Simulation summary

According to DFT-PBEsol, a neutral Ba vacancy (next to 3 Ag and 2 Pt) in Ba4PtAg2 in P-1 (35-atom cell, from the pure elements) has an energy of formation of 2.3 eV.

At the vdW-DF3-opt2 level, a neutral La-site vacancy (V_La) in AgLa₂Rh₄Sb₃ in #115 (30-atom supercell, referenced to the pure elements) (remark: doubtful: it includes the strain energy of another functional's geometry) shows an energy of formation of 4.5 eV.

According to DFT-HSE06, a neutral Al-on-Ir antisite (site 3 of 3) in La2Ir4AlSn3 in P-4m2 (30-atom cell, from the pure elements) (remark: doubtful: it includes the strain energy of another functional's geometry) has an energy of formation of 0.6 eV.

At the PET-OMat-S (machine-learned potential) level, a neutral native Se interstitial (Seᵢ) in AgHg₂InSe₄ in #121 (32-atom supercell, referenced to the pure elements) shows an energy of formation of 1.1 eV.

At the DFT-HSE06 level, a neutral Pd-site vacancy (V_Pd) in Co₄PdZr in #216 (24-atom supercell, referenced to the pure elements) (remark: doubtful: it includes the strain energy of another functional's geometry) shows an energy of formation of 2.3 eV.

According to MS1, a neutral Se interstitial in PdTeSe in P21/m (48-atom cell, from the pure elements) (remark: doubtful: it includes the strain energy of another functional's geometry) has an energy of formation of 2.4 eV.

At the r2SCAN+rVV10 level, a neutral Ta-site vacancy (V_Ta) (site 2 of 2) in ordered TaW₀.₅Mo₀.₅N₂ in #10 (32-atom supercell, referenced to the pure elements) (remark: doubtful: it includes the strain energy of another functional's geometry) shows an energy of formation of 2.0 eV.

At the PET-OMat-S (machine-learned potential) level, a neutral B interstitial in CsZn2BO3Cl2 in R32 (36-atom cell, from the pure elements) shows an energy of formation of 3.2 eV.

According to r2SCAN+SOC, a neutral native As interstitial (Asᵢ) in Al₃As₂Ga₃Sb₄ in #25 (24-atom supercell, referenced to the pure elements) (remark: doubtful: it includes the strain energy of another functional's geometry) has an energy of formation of 2.4 eV.

According to PET-OMat-S+D3(BJ) (machine-learned potential), a neutral Cd-site vacancy (V_Cd) (site 1 of 2) in CdO₂Sn in #25 (24-atom supercell, referenced to the pure elements) (remark: doubtful: a label or description may not fit the structure that was computed) has an energy of formation of 2.6 eV.

According to DFT-PBEsol, a neutral Si-site vacancy (V_Si) (site 2 of 2) in ordered Zr₀.₅Ti₀.₅PtSi in #115 (48-atom supercell, referenced to the pure elements) has an energy of formation of 4.1 eV.

According to DFT-r2SCAN, a neutral Sr-site vacancy (V_Sr) in AlBiO₆Sr₂ in #87 (30-atom supercell, referenced to the pure elements) has an energy of formation of 9.9 eV.

At the DFT-PBEsol level, neutral Sc on the Al site (Sc_Al) (site 1 of 2) in AgAl₃Sc₄ in #47 (32-atom supercell, referenced to the pure elements) shows an energy of formation of 1.1 eV.

At the mBEEF level, a neutral Mg-site vacancy (V_Mg) (site 1 of 2) in CuIrMg₂O₆ in #146 (40-atom supercell, referenced to the pure elements) (remark: doubtful: it includes the strain energy of another functional's geometry) shows an energy of formation of 6.9 eV.

According to PET-MAD-S 1.6 (machine-learned potential), neutral In on the Ga site (In_Ga) in ordered ScIn₀.₈Ga₀.₂ in #123 (40-atom supercell, referenced to the pure elements) has an energy of formation of 0.2 eV.

At the DFT-PBEsol level, a neutral H interstitial in Ga4Al3P3As4 in Cm (28-atom cell, from the pure elements) (remark: doubtful) shows an energy of formation of 1.7 eV.

At the PET-MAD-S 1.6 (machine-learned potential) level, a neutral Hf-site vacancy (V_Hf) in CHf₂Mg in #194 (32-atom supercell, referenced to the pure elements) shows an energy of formation of 3.8 eV.

At the vdW-DF-cx level, a neutral Sr-site vacancy (V_Sr) in ordered SrCu₂As₀.₅Sb₁.₅ in #115 (30-atom supercell, referenced to the pure elements) (remark: doubtful: it includes the strain energy of another functional's geometry) shows an energy of formation of 4.2 eV.

At the DFT-r2SCAN level, a neutral interstitial C atom (Cᵢ) in Ba₉Ca₂Sr in #123 (24-atom supercell, referenced to the pure elements) shows an energy of formation of 1.6 eV.

At the vdW-DF-C09 level, a neutral Zr vacancy in ZrNi4Ag in F-43m (24-atom cell, from the pure elements) (remark: doubtful: it includes the strain energy of another functional's geometry) shows an energy of formation of 5.9 eV.

According to DFT-HSE06, a neutral S-site vacancy (V_S) (site 4 of 4) in ordered ZnS₀.₅Se₀.₅ in #6 (32-atom supercell, referenced to the pure elements) has an energy of formation of 3.9 eV.

At the DFT-r2SCAN level, a neutral Al-site vacancy (V_Al) in AlNi₂O₄ in #141 (28-atom supercell, referenced to the pure elements) (remark: doubtful) shows an energy of formation of 8.1 eV.

At the PET-OMat-S (machine-learned potential) level, neutral Se on the Co site (Se_Co) in Co₃MnSe₄ in #215 (32-atom supercell, referenced to the pure elements) shows an energy of formation of 1.4 eV.

At the r2SCAN+SOC level, a neutral Al vacancy in Hf2Zr2Al3 in Cmmm (28-atom cell, from the pure elements) (remark: doubtful: it includes the strain energy of another functional's geometry) shows an energy of formation of 3.1 eV.

According to r2SCAN+rVV10, a neutral Se-on-S antisite in MoVS2Se2 in P-6m2 (24-atom cell, from the pure elements) has an energy of formation of 0.4 eV.

According to MACE-MPA-0 (machine-learned potential), a neutral native O interstitial (Oᵢ) in OPScSr in #26 (32-atom supercell, referenced to the pure elements) has an energy of formation of -2.8 eV.

At the rev-vdW-DF2 level, a neutral Rh vacancy (5-fold site) in La2Rh3AlSi4 in P-4m2 (30-atom cell, from the pure elements) (remark: doubtful: it includes the strain energy of another functional's geometry) shows an energy of formation of 2.2 eV.

According to MS-B86bl, neutral Pt on the Si site (Pt_Si) in GaPtSi in #129 (24-atom supercell, referenced to the pure elements) (remark: doubtful: it includes the strain energy of another functional's geometry) has an energy of formation of 1.0 eV.

At the DFT (LDA) level, a neutral B-site vacancy (V_B) in Al₂As₃B in #44 (30-atom supercell, referenced to the pure elements) (remark: doubtful: it includes the strain energy of another functional's geometry) shows an energy of formation of 1.7 eV.

According to PET-OMat-S (machine-learned potential), neutral In on the Ga site (In_Ga) (site 1 of 2) in ordered In₀.₁₂₅Ga₀.₇₅Al₀.₁₂₅N in #115 (32-atom supercell, referenced to the pure elements) has an energy of formation of 1.4 eV.

At the DFT-PBEsol level, neutral In on the Sn site (In_Sn) in Ag₃In₄Sn in #156 (32-atom supercell, referenced to the pure elements) shows an energy of formation of -0.1 eV.

According to r2SCAN+D3(BJ)-ATM, a neutral S vacancy (site 2 of 3) in Hf2S3Se in P21/m (24-atom cell, from the pure elements) has an energy of formation of 4.6 eV.